MS-B86bl run on Sr2CaCu (P4mm) (remark: doubtful) finished: density of electronic states g(E) within roughly 0.2 eV on either side of the Fermi level = 0.988 states/eV per atom, mean Fermi velocity ⟨vF⟩ = 3.150 10⁵ m/s
r²SCAN+rVV10 run on Ti2NiGa intermetallic (P4/mmm), using the Sc2NiGa cell parameters finished: density of electronic states g(E) within roughly 0.2 eV on either side of the Fermi level = 0.815 states/eV per atom, mean Fermi velocity ⟨vF⟩ = 2.490 10⁵ m/s, spin polarisation of the electronic states near the Fermi level = 14.24 %, maximum site-projected spin moment = 0.733 μB
rSCAN run on Pt (I4/mmm) finished: density of electronic states g(E) within roughly 0.2 eV on either side of the Fermi level = 1.078 states/eV per atom, mean Fermi velocity ⟨vF⟩ = 6.852 10⁵ m/s
vdW-DF-cx run on Mo2Ag2Cu (I4mm), +2.4% uniaxial strain along [001] finished: density of electronic states g(E) within roughly 0.2 eV on either side of the Fermi level = 0.702 states/eV per atom, strain energy = 3.879 meV/atom, longitudinal stress in uniaxial tension (+) or compression (−) = 3.143 GPa